DFT results

We ran r2SCAN on an O atom (bonded to 3 In and 1 Ga; 2.68 Å from the defect) at an O vacancy holding one H (charge -1; as H on metal; the missing O was bonded to 1 In and 3 Ga; nearest metals Ga at 2.0 Å, Ga at 2.2 Å, Ga at 2.5 Å, In at 2.5 Å and In at 2.9 Å) in amorphous InGaZnO4 (remark: such values missed their lab check; a learned potential made the glass; metals trap two of the electrons, and in HSE06 such forms are almost never as stable as charge +1) and found that its ¹⁷O quadrupole coupling C_Q (eQV_zz/h) is 2.33 MHz and its electric-field-gradient (EFG) asymmetry η is 0.39.